Computed values

tetragonal ordered In₀.₅Al₀.₅Sb [P4̄m2], under 2 GPa pressure
functional: PBEsol
remark: doubtful
conduction-band effective mass: 0.13 m_e

trigonal zinc(II) sulfide [P3m1]
functional: mBJ
conduction-band effective mass: 0.27 m_e
measured: ZnS (phase not stated): electron mass = 0.28 m_e (at Γ)

cubic LiTiRhGe [F4̄3m], same cell size and shape as LiHfRhGe
functional: PBEsol
conduction-band effective mass: 0.85 m_e

MgAl2O4 [R3m]
functional: HSE06
conduction-band effective mass: 0.42 m_e

triclinic C₁₆H₁₂O₂Se₉ [P1̄], same cell size and shape as C₁₆H₁₂O₂S₉
functional: r2SCAN+D3(BJ)
conduction-band effective mass: 5.53 m_e

tetragonal NaMgSb [P4/nmm], +2% uniaxial strain parallel to [110]
functional: LDA
conduction-band effective mass: 0.39 m_e

tetragonal C3S [I4/mcm]
functional: MVS
conduction-band effective mass: 1.34 m_e

orthorhombic ScHOSe [Cmc2₁]
functional: r2SCAN+rVV10
remark: doubtful
conduction-band effective mass: 1.83 m_e

Al2TeS4 [C2/m], +1.5% shear strain between [010] and [100]
functional: LDA
conduction-band effective mass: 0.38 m_e

cubic SrZnYTaO₆ [F4̄3m]
functional: SCAN+rVV10
conduction-band effective mass: 0.75 m_e

rhombohedral Ge₆SnSe₈ [R3̄]
functional: rev-vdW-DF2
remark: doubtful: the gap is so narrow that the bands may be inverted
conduction-band effective mass: 0.78 m_e

monoclinic RbAgCdS₂ [P2/c]
functional: OFR2
conduction-band effective mass: 0.36 m_e